{"formula": "NaCuHgGeS4", "sg": "C2", "xc": "DFT-PBEsol", "calculated band-gap energy [eV]": 0.4}